- ferroelectric orthorhombic hafnium oxide, tantalum–silicon defect pair ($\mathrm{Ta_{Hf}}$–$\mathrm{Si_{Hf}}$), charge -2, spin 1/2, about C1 symmetry, nucleus: O with 2 Hf at 2.01 to 2.21 Å and 1 Ta at 2.09 Å, 2.09 Å from the atom with the most spin: PBEsol on HSE06 geometries (remark: the electron may be partly the host's own) isotropic ¹⁷O hyperfine coupling a 3.29 MHz, axial ¹⁷O hyperfine coupling b (A∥ = a + 2b) -2.35 MHz, net spin on the atom (in its Voronoi cell) 0.030 electrons
- alpha-alumina, fluorine–chlorine defect pair ($\mathrm{F_{O}}$–$\mathrm{Cl_{O}}$), charge -1, spin 1/2, about C1 symmetry, nucleus: O with 3 Al at 1.76 to 1.85 Å, 2.6 Å from the atom with the most spin: r2SCAN on HSE06 geometries (remark: this charge is never the stable one; in a test radical the isotropic part was over 25% off the all-electron value) isotropic ¹⁷O hyperfine coupling a -63.7 MHz, axial ¹⁷O hyperfine coupling b (A∥ = a + 2b) -6.84 MHz
- zircon-type ZrSiO$_{4}$, hydrogen–lanthanum defect pair ($\mathrm{H_{i}}$–$\mathrm{La_{Zr}}$), charge +1, spin 1/2, about C1 symmetry, nucleus: O with 1 Si at 1.67 Å and 2 Zr at 2.24 to 2.29 Å, 2.4 Å from the atom with the most spin: DD-PBE0 on HSE06 geometries (remark: this charge is never the stable one) isotropic ¹⁷O hyperfine coupling a -47.8 MHz, axial ¹⁷O hyperfine coupling b (A∥ = a + 2b) -62.0 MHz, quadrupole coupling eQVzz/h of ¹⁷O -5.11 MHz, net spin on the atom (in its Voronoi cell) 0.379 electrons
- monoclinic zirconia [P2$_{1}$/c], molybdenum atom occupying a zirconium lattice site ($\mathrm{Mo_{Zr}}$), charge +1, spin 1/2, about C1 symmetry, nucleus: O with 1 Mo at 1.93 Å and 2 Zr at 2.15 to 2.24 Å, 1.93 Å from the atom with the most spin: PBEsol on HSE06 geometries isotropic ¹⁷O hyperfine coupling a 1.26 MHz, axial ¹⁷O hyperfine coupling b (A∥ = a + 2b) -6.15 MHz, quadrupole coupling eQVzz/h of ¹⁷O -2.59 MHz, net spin on the atom (in its Voronoi cell) 0.035 electrons
- ordered Hf$_{0.5}$Zr$_{0.5}$O$_{2}$ [Pc], titanium–fluorine defect pair ($\mathrm{Ti_{Hf}}$–$\mathrm{F_{O}}$), polar orthorhombic phase, Hf and Zr in alternate (001) planes, charge +2, spin 1/2, on the O site with 1 Hf and 2 Zr at a mean 2.11 Å, about C1 symmetry, nucleus: O with 1 Ti at 2.10 Å, 1 Hf at 2.16 Å, 1 O at 2.22 Å and 1 Zr at 2.36 Å, with the most spin: DD-PBE0 on HSE06 geometries isotropic ¹⁷O hyperfine coupling a -58.3 MHz, axial ¹⁷O hyperfine coupling b (A∥ = a + 2b) -89.8 MHz, quadrupole coupling eQVzz/h of ¹⁷O -8.24 MHz, net spin on the atom (in its Voronoi cell) 0.572 electrons
- alpha-quartz SiO2 [P3221], Hf on Si's site next to N on O's site, charge +2, spin 1/2, about C1 symmetry, nucleus: O with 2 Si at 1.58 to 1.64 Å, 2.76 Å from the atom with the most spin: PBEsol on HSE06 geometries isotropic ¹⁷O hyperfine coupling a -3.47 MHz, axial ¹⁷O hyperfine coupling b (A∥ = a + 2b) -5.04 MHz, quadrupole coupling eQVzz/h of ¹⁷O -5.07 MHz, net spin on the atom (in its Voronoi cell) 0.028 electrons
- alpha-quartz GeO2 [P3121], Y on Ge's site next to a vacancy of O, charge 0, spin 1/2, about C1 symmetry, nucleus: O with 2 Ge at 1.75 to 1.77 Å, 1.77 Å from the atom with the most spin: HSE (remark: this charge is never the stable one) isotropic ¹⁷O hyperfine coupling a -21.8 MHz, axial ¹⁷O hyperfine coupling b (A∥ = a + 2b) -15.5 MHz, quadrupole coupling eQVzz/h of ¹⁷O -6.44 MHz, field-gradient asymmetry η 0.88, net spin on the atom (in its Voronoi cell) 0.085 electrons, net s spin on the atom (in its PAW sphere) 0.003 electrons
- rock-salt magnesium oxide, lithium–lithium defect pair ($\mathrm{Li_{Mg}}$–$\mathrm{Li_{Mg}}$), charge 0, spin 1, about D2h symmetry, nucleus: O with 4 Mg at 2.09 to 2.12 Å and 2 Li at 2.38 to 2.39 Å, with the most spin, mean of 2 alike: DD-PBE0 on HSE06 geometries (remark: HSE06, which gave the structure, may spread the hole too far) isotropic ¹⁷O hyperfine coupling a -20.6 MHz, axial ¹⁷O hyperfine coupling b (A∥ = a + 2b) -60.0 MHz, quadrupole coupling eQVzz/h of ¹⁷O -15.9 MHz, net spin on the atom (in its Voronoi cell) 0.800 electrons
- cubic yttrium oxide [Ia$\bar{3}$], vacancy–vacancy defect pair ($\mathrm{V_{Y}}$–$\mathrm{V_{O}}$), charge 0, spin 1/2, on the Y site with 6 O at a mean 2.28 Å, about C1 symmetry, nucleus: O with 4 Y at 2.28 to 2.32 Å, 2.81 Å from the atom with the most spin: PBEsol on HSE06 geometries (remark: this charge is never the stable one) isotropic ¹⁷O hyperfine coupling a -10.4 MHz, axial ¹⁷O hyperfine coupling b (A∥ = a + 2b) -15.9 MHz, quadrupole coupling eQVzz/h of ¹⁷O 1.21 MHz, net spin on the atom (in its Voronoi cell) 0.103 electrons
- A-lanthanum oxide, silicon–nitrogen defect pair ($\mathrm{Si_{La}}$–$\mathrm{N_{O}}$), charge +3, spin 1/2, on the O site with 4 La at a mean 2.39 Å, about C1 symmetry, nucleus: O with 1 Si at 1.64 Å and 3 La at 2.43 to 2.59 Å, 2.75 Å from the atom with the most spin: DD-PBE0 on HSE06 geometries isotropic ¹⁷O hyperfine coupling a -4.07 MHz, axial ¹⁷O hyperfine coupling b (A∥ = a + 2b) -2.80 MHz, quadrupole coupling eQVzz/h of ¹⁷O -2.23 MHz, net spin on the atom (in its Voronoi cell) 0.015 electrons
- rutile TiO2 [P42/mnm], Pd on Ti's site, charge -2, spin 1, about D2h symmetry, nucleus: O with 2 Ti at 1.86 Å and 1 Pd at 2.16 Å, 2.16 Å from the atom with the most spin, mean of 4 alike: HSE isotropic ¹⁷O hyperfine coupling a -30.1 MHz, axial ¹⁷O hyperfine coupling b (A∥ = a + 2b) -6.84 MHz, quadrupole coupling eQVzz/h of ¹⁷O -2.43 MHz, field-gradient asymmetry η 0.82, net spin on the atom (in its Voronoi cell) 0.082 electrons, net s spin on the atom (in its PAW sphere) 0.007 electrons
- sinoite (disilicon dinitride oxide), aluminum–aluminum defect pair ($\mathrm{Al_{Si}}$–$\mathrm{Al_{Si}}$), charge 0, spin 1, about C1 symmetry, nucleus: O with 2 Si at 1.61 to 1.64 Å, 4.54 Å from the atom with the most spin: HSE isotropic ¹⁷O hyperfine coupling a -4.98 MHz, axial ¹⁷O hyperfine coupling b (A∥ = a + 2b) -2.25 MHz, quadrupole coupling eQVzz/h of ¹⁷O -5.17 MHz, field-gradient asymmetry η 0.22, net spin on the atom (in its Voronoi cell) 0.023 electrons, net s spin on the atom (in its PAW sphere) 0.001 electrons
- β-gallium oxide, nitrogen–iron defect pair ($\mathrm{N_{O}}$–$\mathrm{Fe_{Ga}}$), charge +1, spin 5/2, on the Ga site with 6 O at a mean 2.00 Å and the O site with 3 Ga at a mean 1.87 Å, about Cs symmetry, nucleus: O with 2 Ga at 1.83 to 1.95 Å and 1 Fe at 1.94 Å, 1.94 Å from the atom with the most spin, mean of 2 alike: PBEsol on HSE06 geometries isotropic ¹⁷O hyperfine coupling a -13.5 MHz, axial ¹⁷O hyperfine coupling b (A∥ = a + 2b) -1.65 MHz, quadrupole coupling eQVzz/h of ¹⁷O 3.59 MHz, net spin on the atom (in its Voronoi cell) 0.190 electrons
- zircon-type hafnium silicate, titanium–fluorine defect pair ($\mathrm{Ti_{Hf}}$–$\mathrm{F_{O}}$), charge 0, spin 1/2, about Cs symmetry, nucleus: O with 1 Si at 1.63 Å, 1 Ti at 2.20 Å and 1 Hf at 2.21 Å, 2.2 Å from the atom with the most spin: DD-PBE0 on HSE06 geometries isotropic ¹⁷O hyperfine coupling a 4.15 MHz, axial ¹⁷O hyperfine coupling b (A∥ = a + 2b) -0.85 MHz, quadrupole coupling eQVzz/h of ¹⁷O 3.25 MHz, net spin on the atom (in its Voronoi cell) 0.011 electrons